When substitutional Mo on the vanadium site (site 3 of 3) in Al$_{2}$V$_{3}$HfC$_{2}$ (P3m1) (1 of 12 replaced) is calculated with AM05, the average DOS within approximately ±0.4 eV of the Fermi level is 0.517 states/eV per atom. We ran PBEsol on substitutional Zr on the Y site in CuY$_{2}$O$_{4}$ (Cmce) (1 of 8 replaced) and found that its average DOS within approximately ±0.4 eV of the Fermi level is 0.130 states/eV per atom. When a neutral Ge vacancy in Sc2GeN (R-3m) (28-atom cell) is calculated with TM, the average DOS within approximately ±0.4 eV of the Fermi level is 0.388 states/eV per atom. We ran LDA on A15 Ta3Au (Pm-3n) and found that its average DOS within approximately ±0.4 eV of the Fermi level is 1.094 states/eV per atom.